Simulation summary

HSE06 gives O_i point defect near the interface of a-SiO2 on a-InGaZnO4 (a-InGaZnO4, distance to interface 1: 4.7 Å, bonded neighbors at q = +2: 1 In, 1 O, 1 Zn, at q = -2: 1 Ga, 1 In, 1 Zn) (remark: one site in one model; not converged with the cell's size; this method missed its lab check) a U_eff = E(q+1) + E(q−1) − 2E(q) at q = -1 of -1.25 eV.

RPBE on rescaled r2SCAN geometries gives a suspended 0.45 nm diameter [100]-oriented nanowire of ZrN (zirconium mononitride) (Fm-3m, cubic) (6 atoms per unit cell, composition Zr3N3) (remark: not checked against measurements; run without spin, though it may be magnetic) an energy ΔE above the bulk crystalline phase (T = 0 K) of 1.329 eV per atom and an effective surface energy γ_eff at 0 K (excess energy per nominal area) of 1.95 J m⁻².

optB88-vdW//rev-vdW-DF2 gives the splitting of surface-bound Al(CH3)3F into adsorbed Al(CH3)3 and one fluorine adatom on the aluminum-terminated (110) face of Al3Ta precovered with 8.6 carbon atoms per square nanometer (1.4 nm² of surface per periodic cell) (remark: the same calculation in rev-vdW-DF2 missed its lab check on clean surfaces' barriers; the layer has a lower arrangement that the search missed; the surface itself rearranges; counts from the reactant's rearranged layer; may include a further rebuilding of the surface; the clean surface's value is doubtful; further bonds break past the saddle) a difference in gas-referenced transition-state energy between the covered and clean surfaces (covered − clean) of -0.69 eV.

RPBE//rev-vdW-DF2 gives the reaction Ru(acac)2(CO)2* → Ru(acac)(CO)2* + acac* on Ru(10-15) precovered with 1.2 acac per nm² (1.69 nm² cell, acac: acetylacetonate) (remark: DFT didn't follow the whole path; the top lies below the separated reactants or products) an E_TS relative to the gas-phase reactant of 1.39 eV.

PBEsol gives Mg_Nb at the 1/2⟨111⟩ screw dislocation in Nb (niobium metal) (Im-3m, cubic) (slip vector 1/2⟨111⟩, line sense along ⟨111⟩, one defect per 8.5 Å of dislocation length) a Mg nearest-neighbour distance at the dislocation core of 2.80 Å, a Loewdin partial charge of the magnesium atom at the dislocation core of 1.16 e, a lowest-energy site to core center distance of 1.4 Å and a percentage excess in Voronoi volume at its preferred site in the pristine core of 2.8 %.

rev-vdW-DF2 gives SiH2CH3 adsorbed on a Co/Si-terminated CoSi(100) slab already carrying 3.2 Me-amd per nm² (1.56 nm² cell, Me-amd: N,N'-dimethylacetamidinate) (remark: the layer has a lower arrangement that the search missed) a nearest surface Co distance from adsorbate Si of 2.32 Å, a C–H bond length in the adsorbate of 1.10 Å, a C–Si bond length in the adsorbate of 1.95 Å and a length of the longest Si-H bond within the adsorbed species of 1.53 Å.

r2SCAN gives AlAs (space group F-43m) doped with 6.8×10²⁰ cm⁻³ Cd occupying 3.12% of the Al sublattice (periodic dopants in the neutral charge state, lattice vectors of the r2SCAN-relaxed undoped host, spin-orbit effects omitted) (remark: not checked against measurements) a rigid-band E_V − E_F of the undoped host at the same hole density of 0.144 eV and a g(E_F) of the undoped host in the rigid-band model at equal hole concentration of 7e+21 per eV per cm³.

PBEsol on r2SCAN geometries gives vacancy-mediated potassium diffusion in HfB2 (hafnium diboride) (P6/mmm, hexagonal) (occupying the Hf lattice site, associated with a missing Hf atom) (remark: the same calculation in r2SCAN missed its lab check; may not be converged with the cell's size) a Q at fixed vacancy concentration of 6.00 eV.

r2SCAN gives cleavage on the (100) plane of ZrSi2 (Cmcm) (C49 structure, axes c < a < b, a cut that shares one atomic plane's atoms between the two sides, with 1 Zr and 1 Si per cell outermost on one side and 1 Zr and 3 Si per cell on the other) (remark: r2SCAN probably overstates the clean faces' magnetism; this cut was chosen for its relaxed work, and a flat one may break fewer bonds) an energy per unit area to pull the two half-crystals rigidly apart by 1.4 Å of 2.798 J m⁻², an energy per unit area to pull the two half-crystals rigidly apart by 1.9 Å of 3.432 J m⁻², an energy per unit area to pull the two half-crystals rigidly apart by 2.6 Å of 3.877 J m⁻², an energy per unit area to pull the two half-crystals rigidly apart by 3.6 Å of 4.118 J m⁻² and an energy per unit area to pull the two halves far apart without relaxation of 4.278 J m⁻².

HSE06 on r2SCAN+rVV10 geometries gives non-polar orthorhombic (Pbcn) HfO2 with Al on 12.5% of the cation sites and W on 6.25% of the cation sites (stress-free, one quasi-random Hf26Al4W2O64 cell) (remark: not checked against measurements) a calculated band gap (counting any defect levels) of 3.96 eV.

TASK on r2SCAN geometries predicts that ZnO (space group P63mc) doped with 2.6×10²¹ cm⁻³ P (6.25% of the Zn sublattice) (neutral-dopant supercell, cell held at the pristine r2SCAN lattice, mirror-only site symmetry, spin-orbit coupling omitted) (remark: not checked against measurements) has an E_F − E_C (undoped host with the same number of electrons in jellium) of 1.741 eV.

LC-ωPBE-D3(BJ)/SMD//B3LYP-D4 predicts that H2O2/HF oxidation of the Ge-H bond in the SiGe cluster model GeH(SiH3)2-H, in water (3 extra explicit H2O, preassociated etchant at 1 mol/L, concerted oxidation) (remark: this method missed its lab check) has a reactant-complex free energy at 25 °C, referenced to the free reactants of 24.8 kJ mol⁻¹, a Gibbs energy barrier ΔG‡ from separated reactants, new Ge-O and H-O bonds, cleaved Ge-H and O-O bonds and H transfer, 25 °C of 167.3 kJ mol⁻¹ and a G_rel of the product complex (25 °C, reference: infinitely separated reactants) of -339.8 kJ mol⁻¹.

HSE06 ΔSCF on r2SCAN+rVV10 geometries gives a surface Al atom (bonded to 3 O, and to N of the adsorbate; 0.3 Å above the adsorbate-free surface's top heavy atom; one of 2 alike) beside intact adsorbed Ta(NtBu)(NEt2)3 on bare alpha-Al2O3 (0001) (adsorbed at a surface density of 0.73 × 10¹⁴ per cm²) (remark: its lab check passed, but had no case like this; partly dissociated, with a bond stretched by over 18%) a binding energy offset of the aluminum 2p3/2 photoemission peak from the substrate's own peak of -0.99 eV.

HSE06 predicts that N on O's site next to Zn on Ga's site in InGaZnO4 (P2/m) (with its cations ordered, on the O site with 2 Ga + 2 Zn neighbours at a mean 1.99 Å, net spin 2 μB at charge 0 and 1 μB at charge -1, in a metastable form at charge -1) (remark: one charge is never the lowest (negative U); the pair isn't bound at some charges) has an acceptor ionization energy (0/1-) of 1.27 eV and a trap depth E_c − E_t (0/1-) of 1.75 eV.

HSE06 on r2SCAN+rVV10 geometries gives parallel-stacked bilayer ZnBr2 of CdI2 type with AbC–BcA layer sequence (stacking listed bottom to top, anions in uppercase) (remark: not checked against measurements) a valence band maximum at 0.24 of the way from Γ to M relative to the upper vacuum level of -7.776 eV, a projected weight of the highest-energy valence band state on layer 1 from the bottom of 50 %, a projected weight of the highest-energy valence band state on layer 2 from the bottom of 50 %, a conduction band edge at M with respect to the vacuum level above the slab of -3.165 eV, a fraction of the CBM probability density in layer 1 from the bottom of 50 % and a fraction of the CBM probability density in layer 2 from the bottom of 50 %.

PBEsol on HSE06 geometries gives a substitutional aluminum impurity at the germanium site neighboring a substitutional gallium impurity at the germanium site in rutile germania (P42/mnm, tetragonal) (charge 0, spin 1, about Cs symmetry, nucleus: Ga with 6 O at 1.87 to 2.06 Å, part of the defect, 2.06 Å from the atom with the most spin) (remark: not a gapped ground state in this method) a C_Q(⁶⁹Ga) of 14.2 MHz and an atomic spin population (Voronoi partitioning) of -0.007 electrons.